| Compound | Space group | System | measured | Functional | Remark | Result |
|---|---|---|---|---|---|---|
| LuCo4B | P6/mmm, No. 191 | spin polarization neglected | - | GGA-PBEsol | - | atomic volume 11 Å³/atom |
| SrHfO3 | Imma, No. 74 | uniaxial strain ∥ [100]: +1% | - | AM05 | - | E(ε) − E(0) 1.042 meV atom⁻¹; uniaxial stress (+ tensile, − compressive) 2.447 GPa |
| YGaN2 | R-3m, No. 166 | lattice fixed to that of YInN2 | - | HSE06@PBE | - | calculated VBM–CBM gap 1.7 eV |
| TiMoRu3Co3 | P4mm | - | - | r²SCAN | - | formation energy per atom 0.0 eV/atom |
| ordered Al0.75In0.25P | P-43m, No. 215 | - | - | PBE+D3 | without LO-TO splitting | maximum zone-center phonon frequency (no LO-TO splitting) 426 cm-1 |
| YGaAl6N8 | C2/m, No. 12 | - | - | MACE-MPA-0 (machine-learned potential) | - | incompressibility 220 GPa |
| ZrSnAs2I2 | P2/m | +3% biaxial strain in the (100) plane | - | PBE+D3(BJ) | - | atomic volume 30 Å³/atom |
| Li2VNbO6 | Amm2, No. 38 | - | - | MACE-MPA-0 (machine-learned potential) | - | atomic volume 14 Å³/atom |
| CaVAsO6 | Cm, No. 8 | -1% (001) biaxial strain | - | HSE | - | calculated VBM–CBM gap 3.9 eV |
| InAsNi2O6 | R3, No. 146 | - | - | HSEsol | - | calculated VBM–CBM gap 2.5 eV |
| ellisite (Tl3AsS3) | - | - | - | GGA-PBEsol | - | directionally averaged hole effective mass (harmonic mean) 0.368 mₑ |
| Sn2CGe | P63mc | - | - | DFT-LDA | - | atomic volume 21 Å³/atom |
| TiCl4 | P2/c | on the lattice of ZrCl4 | - | PBE+D3(BJ) | - | calculated VBM–CBM gap 2.4 eV |
| Fe5B3O9F | Cm, No. 8 | - | - | r²SCAN | - | maximum site-projected spin moment 3.690 μB |
| Li2TaNbO6 | P4/mmm | - | - | MACE-MPA-0+D3(BJ) (machine-learned potential) | - | formation energy per atom -2.6 eV/atom |
| LiH | Fm-3m | - | a = 4.08 Å (NaCl type, 298 K), density = 0.8 g/cm³ (rock-salt) | GGA-PBEsol | - | lattice constant a 3.981 Å; ρ 0.837 g/cm3; mean nearest-neighbor separation 1.990 Å; shortest bond length from Li to its first coordination sphere 1.990 Å; maximum distance from Li to its first-shell neighbors 1.990 Å |